Simulation summary

Calculations on an ordered monolayer of the thiol C4H10S (R-SH → RS* + ½ H2, R = butyl) on bare Cu(111) surface (coverage 5.21 molecules nm⁻², 2 per surface cell) with rev-vdW-DF2 (remark: not checked against measurements; without the metal adatoms that real thiolates bind) yield an energy of reaction per attached molecule starting from the unfunctionalised substrate and the gas (negative if downhill) of -1.36 eV and a monolayer formation energy per unit area from the uncoated surface and the gas (negative if favourable) of -7.1 eV/nm². With r²SCAN+rVV10 on rev-vdW-DF2 geometries, we obtain for an ordered monolayer of the amine C10H6F17N (R-NH2 → RNH2*, R = 1H,1H,2H,2H-perfluorodecyl) on bare W(110) surface (coverage 2.36 molecules nm⁻², 1 per surface cell) (remark: not checked against measurements) an energy of reaction per attached molecule starting from the unfunctionalised substrate and the gas (negative if downhill) of -2.20 eV and a substrate work function before coating of 5.01 eV. With rev-vdW-DF2, we obtain for an ordered monolayer of the phosphonic acid C8H19O3P (R-PO(OH)2 → RPO3H* + ½ H2, R = octyl) on bare Au(111) surface (coverage 3.43 molecules nm⁻², 1 per surface cell) (remark: not checked against measurements; without the herringbone reconstruction) an energy of reaction per attached molecule starting from the unfunctionalised substrate and the gas (negative if downhill) of -1.00 eV, a monolayer formation energy per unit area from the uncoated surface and the gas (negative if favourable) of -3.4 eV/nm² and a substrate work function before coating of 5.46 eV. Calculations on an ordered monolayer of the carboxylic acid C9H18O2 (R-COOH → RCOO* + ½ H2, R = octyl) on bare Ru(0001) surface (coverage 3.97 molecules nm⁻², 1 per surface cell) with optB88-vdW on rev-vdW-DF2 geometries (remark: not checked against measurements) yield an energy of reaction per attached molecule starting from the unfunctionalised substrate and the gas (negative if downhill) of -2.25 eV. With BEEF-vdW on rev-vdW-DF2 geometries, we obtain for an ordered monolayer of the phosphonic acid C4H11O3P (R-PO(OH)2 → RPO3H* + H*, R = butyl, H* on a surface anion) on bare monoclinic WO3(001) (3.69 molecules per nm², 2 per cell) (remark: not checked against measurements; protons moved, so the layer isn't quite the equation's product) an energy of reaction per attached molecule starting from the unfunctionalised substrate and the gas (negative if downhill) of -1.46 eV. Calculations on an ordered monolayer of the carboxylic acid C13H26O2 (R-COOH → RCOO* + ½ H2, R = dodecyl) on bare Ag(111) surface (coverage 4.63 molecules nm⁻², 1 per surface cell) with rev-vdW-DF2 (remark: not checked against measurements) yield an energy of reaction per attached molecule starting from the unfunctionalised substrate and the gas (negative if downhill) of -1.14 eV, a monolayer formation energy per unit area from the uncoated surface and the gas (negative if favourable) of -5.3 eV/nm² and a substrate work function before coating of 4.77 eV. Calculations on an ordered monolayer of the sulfonic acid C10H5F17O3S (R-SO3H → RSO3* + H*, R = 1H,1H,2H,2H-perfluorodecyl, H* on a surface anion) on Al2O3(0001) (α phase, clean surface) (coverage 2.04 molecules nm⁻², 2 per surface cell) with rev-vdW-DF2 (remark: not checked against measurements; a surface atom has sunk, which raises the work function, and another form may be as low) yield an energy of reaction per attached molecule starting from the unfunctionalised substrate and the gas (negative if downhill) of -3.60 eV and a monolayer formation energy per unit area from the uncoated surface and the gas (negative if favourable) of -7.4 eV/nm². With optB88-vdW on rev-vdW-DF2 geometries, we obtain for an ordered monolayer of the thiol C4H10S (R-SH → RS* + ½ H2, R = butyl) on unmodified TiN (100) surface (coverage 3.74 molecules nm⁻², 1 per surface cell) (remark: not checked against measurements) an energy of reaction per attached molecule starting from the unfunctionalised substrate and the gas (negative if downhill) of -1.61 eV. With BEEF-vdW on rev-vdW-DF2 geometries, we obtain for an ordered monolayer of the silanetriol C11H24O3Si (O-H* + R-Si(OH)3 → O-Si(OH)2R* + H2O, R = undec-10-enyl) on low-cristobalite SiO2(101) with single (non-geminal) silanols at an areal density of 4.9 nm⁻² (coverage 4.9 molecules nm⁻², 2 per surface cell) (remark: not checked against measurements; the silanes aren't cross-linked) an energy of reaction per attached molecule starting from the unfunctionalised substrate and the gas (negative if downhill) of -1.19 eV. With BEEF-vdW on rev-vdW-DF2 geometries, we obtain for an ordered monolayer of the phosphonic acid C11H25O3P (R-PO(OH)2 → RPO3H* + H*, R = undecyl, H* on a surface anion) on bare monoclinic HfO2(-111) (4.58 molecules per nm², 2 per cell) (remark: not checked against measurements; a proton has passed between the heads, so the equation gives their average form) an energy of reaction per attached molecule starting from the unfunctionalised substrate and the gas (negative if downhill) of -2.53 eV. With optB88-vdW on rev-vdW-DF2 geometries, we obtain for an ordered monolayer of the phosphonic acid C11H25O4P (R-PO(OH)2 → RPO3H* + H*, R = 11-hydroxyundecyl, H* on a surface anion) on clean (101) facet of anatase-phase TiO2 (coverage 3.45 molecules nm⁻², 2 per surface cell) (remark: not checked against measurements) an energy of reaction per attached molecule starting from the unfunctionalised substrate and the gas (negative if downhill) of -3.60 eV. With r²SCAN+rVV10 on rev-vdW-DF2 geometries, we obtain for an ordered monolayer of the thiol C18H38S (R-SH → RS* + H*, R = octadecyl, H* on a surface anion) on unmodified AlN (10-10) surface (coverage 4.32 molecules nm⁻², 2 per surface cell) (remark: not checked against measurements) an energy of reaction per attached molecule starting from the unfunctionalised substrate and the gas (negative if downhill) of -4.58 eV. With rev-vdW-DF2, we obtain for an ordered monolayer of the phosphonic acid C12H24F3O3P (R-PO(OH)2 → RPO3H* + ½ H2, R = 12,12,12-trifluorododecyl) on bare Mo(110) (4.09 molecules per nm², 2 per cell) (remark: not checked against measurements) an energy of reaction per attached molecule starting from the unfunctionalised substrate and the gas (negative if downhill) of -3.68 eV, a monolayer formation energy per unit area from the uncoated surface and the gas (negative if favourable) of -15.0 eV/nm² and a substrate work function before coating of 4.83 eV. With rev-vdW-DF2, we obtain for an ordered monolayer of the carboxylic acid C19H38O2 (R-COOH → RCOO* + ½ H2, R = octadecyl) on bare Ir(111) (4.49 molecules per nm², 2 per cell) (remark: not checked against measurements; a thicker slab probably binds a little more strongly) an energy of reaction per attached molecule starting from the unfunctionalised substrate and the gas (negative if downhill) of -2.31 eV and a monolayer formation energy per unit area from the uncoated surface and the gas (negative if favourable) of -10.4 eV/nm². With BEEF-vdW on rev-vdW-DF2 geometries, we obtain for an ordered monolayer of the thiol C12H26S (R-SH → RS* + H*, R = dodecyl, H* on a surface anion) on bare wurtzite ZnO(10-10) (coverage 4.47 molecules nm⁻², 3 per surface cell) (remark: not checked against measurements) an energy of reaction per attached molecule starting from the unfunctionalised substrate and the gas (negative if downhill) of -2.23 eV. With r²SCAN+rVV10 on rev-vdW-DF2 geometries, we obtain for an ordered monolayer of the sulfonic acid C18H38O3S (R-SO3H → RSO3* + H*, R = octadecyl, H* on a surface anion) on unmodified Cu2O (111) surface (coverage 4.84 molecules nm⁻², 3 per surface cell) (remark: not checked against measurements; a non-stoichiometric surface may be more stable; not every molecule is bonded to the surface; protons moved, so the layer isn't quite the equation's product; includes a rearrangement of the surface) an energy of reaction per attached molecule starting from the unfunctionalised substrate and the gas (negative if downhill) of -3.20 eV. Calculations on an ordered monolayer of the sulfonic acid C12H26O3S (R-SO3H → RSO3* + ½ H2, R = dodecyl) on bare Co(0001) surface (coverage 3.81 molecules nm⁻², 1 per surface cell) with optB88-vdW on rev-vdW-DF2 geometries (remark: not checked against measurements) yield an energy of reaction per attached molecule starting from the unfunctionalised substrate and the gas (negative if downhill) of -2.69 eV. Calculations on an ordered monolayer of the alkene C14H25F3 (Si-H* + R-CH=CH2 → Si-CH2CH2R*, R = 12,12,12-trifluorododecyl) on Si(100)-(2×1), with one H on each dimer atom (3.38 molecules per nm², 2 per cell) with rev-vdW-DF2 (remark: not checked against measurements) yield an energy of reaction per attached molecule starting from the unfunctionalised substrate and the gas (negative if downhill) of -2.38 eV and a monolayer formation energy per unit area from the uncoated surface and the gas (negative if favourable) of -8.1 eV/nm². Calculations on an ordered monolayer of the silanetriol C18H40O3Si (O-H* + R-Si(OH)3 → O-Si(OH)2R* + H2O, R = octadecyl) on (0001) face of beta-Si3N4 covered with 6.0 OH and 6.0 NH per nm² (coverage 4 molecules nm⁻², 2 per surface cell) with r²SCAN+rVV10 on rev-vdW-DF2 geometries (remark: not checked against measurements; the silanes aren't cross-linked) yield an energy of reaction per attached molecule starting from the unfunctionalised substrate and the gas (negative if downhill) of -1.81 eV.